At the RPBE on rescaled r²SCAN geometries level, an Ar interstitial (Ar$_{i}$) in RhAl (Pm$\bar{3}$m, cubic) (in equilibrium with argon at 1 bar, assuming no compound precipitates) (remark: not checked against measurements; the small cell strains the interstitial, raising its energy) shows a log10 of the solubility in Ar atoms per host atom (100 °C) of -180.0, a log10 of the solubility in Ar atoms per host atom (400 °C) of -102.6 and a log10 of the solubility in Ar atoms per host atom (800 °C) of -66.7. At the r²SCAN+rVV10 on rescaled r²SCAN geometries level, Ar at a vacancy trap site in W (Im$\bar{3}$m, cubic) (1 bar Ar, equilibrium vacancies, compound phases excluded) (remark: not checked against measurements) shows a log10 of the solubility in Ar atoms per host atom (100 °C) of -140.3, a log10 of the solubility in Ar atoms per host atom (400 °C) of -80.5 and a log10 of the solubility in Ar atoms per host atom (800 °C) of -52.8. According to RPBE on rescaled r²SCAN geometries, an Ar interstitial (Ar$_{i}$) in MoN (Pnma, orthorhombic) (kick-out configuration with Ar on the N site, P_Ar = 1 bar, in the absence of compound formation) (remark: not checked against measurements; the defect's cell may have distorted, which slightly raises its energy; the small cell strains the interstitial, raising its energy) has a log10 of the solubility in Ar atoms per host atom (100 °C) of -180.0, a log10 of the solubility in Ar atoms per host atom (400 °C) of -102.9 and a log10 of the solubility in Ar atoms per host atom (800 °C) of -67.2. According to RPBE on rescaled r²SCAN geometries, an Ar interstitial (Ar$_{i}$) in Ti$_{2}$N (P4$_{2}$/mnm, tetragonal) (in equilibrium with argon at 1 bar, assuming no compound precipitates) (remark: not checked against measurements) has a log10 of the solubility in Ar atoms per host atom (100 °C) of -121.6, a log10 of the solubility in Ar atoms per host atom (400 °C) of -70.4 and a log10 of the solubility in Ar atoms per host atom (800 °C) of -46.7.